Calculated properties

Sr₄AlIrO₈ (#14) by r²SCAN → electrons per atom (filled shells, Al 3p) 0.7, band centre from the Fermi level (filled shells, Al 3p) -3.45 eV, electrons per atom (filled shells, Ir 5d) 6.4, band centre from the Fermi level (filled shells, Ir 5d) -4.59 eV, electrons per atom (filled shells, O 2p) 5.2, band centre from the Fermi level (filled shells, O 2p) -3.01 eV
Cs3Pr2PmS6 (C2/m) by r2SCAN+rVV10 → mean electron effective mass 0.51 electron masses
RbNd₂CuS₄ (#63) by r²SCAN (remark: 4f levels left out) → gap slope with pressure -42.9 meV/GPa, calculated gap slope with log volume 2.27 eV, calculated least direct gap slope with log volume 1.85 eV, hydrostatic bulk modulus 52.8 GPa
Sr₂ScAg₃Sn₄ (#115) by r²SCAN → shear modulus 23.4 GPa, Young's modulus 61.6 GPa, Poisson ratio 0.32, density 6.46 g/cm³, hydrostatic bulk modulus 56.4 GPa, universal anisotropy index 0.27